First-principles data

Within HSE06 + SOC, holes in BaCaMgSb2 (space group Cmc21) is found to have a peak τ-scaled power factor σS²/τ at 600 K under the constraint abs(S) ≥ 100 μV K⁻¹ of 7.1 ×10¹⁰ W/(m K² s).

Within r2SCAN + SOC, electrons in lithium tantalum oxide LiTaO$_3$ (space group Pnma, no. 62) is found to have a maximum S²σ/τ at 300 K of 4.5 ×10¹⁰ W/(m K² s), a maximum S²σ/τ at 600 K of 12 ×10¹⁰ W/(m K² s) and a maximum S²σ/τ at 900 K of 21 ×10¹⁰ W/(m K² s).

Electrons in silver cadmium gallium telluride AgCdGaTe$_3$ (space group Cm, no. 8) was studied in r2SCAN + SOC (remark: The undoped crystal's own electrons and holes change the coefficient by 10 μV/K or more up to 10¹⁸ per cm³ at 600 K and up to 10¹⁹ at 900 K, and the second set's often at heavier doping and lower temperature too. Those values hang on the gap, and on giving electrons and holes the same relaxation time. r2SCAN usually makes a gap too narrow. HSE06 gives these bands a gap of 0.61 eV), where its peak τ-scaled power factor σS²/τ at 300 K under the constraint abs(S) ≥ 100 μV K⁻¹ equals 0.97 ×10¹⁰ W/(m K² s) and its peak τ-scaled power factor σS²/τ at 600 K under the constraint abs(S) ≥ 100 μV K⁻¹ equals 18 ×10¹⁰ W/(m K² s).

Electrons in copper tungsten telluride Cu$_2$WTe$_4$ (space group I$\bar{4}$2m, no. 121) was studied in HSE06 + SOC, where its maximum S²σ/τ at 300 K equals 17 ×10¹⁰ W/(m K² s), its maximum S²σ/τ at 600 K equals 37 ×10¹⁰ W/(m K² s) and its maximum S²σ/τ at 900 K equals 48 ×10¹⁰ W/(m K² s).